Computed values

## wolframite NiWO₄, Pd substituting for Ni, doped with 12.5% palladium
PBEsol+DMFT results
remark: not the ground state
maximum long-time d-shell magnetic moment in the paramagnetic phase: 1.859 μ_B
largest instantaneous d-shell magnetic moment: 1.901 μ_B